monoclinic AsSe2 (#12) by r²SCAN -> net spin moment 0.00 Bohr magnetons per atom
orthorhombic AgPtRhO4 (#74) by r²SCAN -> net spin moment 0.00 Bohr magnetons per atom
orthorhombic CsTi4Ge2Si2Te4 (#35) by r²SCAN -> net spin moment 0.00 Bohr magnetons per atom
tetragonal Ag10In6P7 (#115) by r²SCAN -> net spin moment 0.00 Bohr magnetons per atom
rhombohedral CaMg(O2)2 (#148) by r²SCAN+rVV10 -> net spin moment 0.00 Bohr magnetons per atom
CaZn2Al2Ge2 (P-6m2) by r²SCAN -> net spin moment 0.00 Bohr magnetons per atom
TaRe2Mn (Fm-3m) by r²SCAN -> net spin moment 0.56 Bohr magnetons per atom
monoclinic Mo4S7 (#6) by r²SCAN+rVV10 -> net spin moment 0.00 Bohr magnetons per atom
CaRh2Si2 (I4/mmm) by PBEsol -> net spin moment 0.00 Bohr magnetons per atom
tetragonal YMgPt2 (#123) by r²SCAN -> net spin moment 0.00 Bohr magnetons per atom
MgCoMnF6 (P42nm) by r²SCAN+U -> net spin moment 0.00 Bohr magnetons per atom
cubic gadolinium tungstate (#198) by r²SCAN (remark: the magnetic order is undecided) -> net spin moment 0.00 Bohr magnetons per atom
tetragonal TiNiPb (#115) by PBEsol -> net spin moment 0.00 Bohr magnetons per atom
rhombohedral BaCa2Zn4ON4 (#166) by r²SCAN -> net spin moment 0.00 Bohr magnetons per atom
tetragonal CsNi2Te2 (#139) by r²SCAN -> net spin moment 0.00 Bohr magnetons per atom
rhombohedral HgCd3Se8 (#148) by r²SCAN+rVV10 -> net spin moment 0.00 Bohr magnetons per atom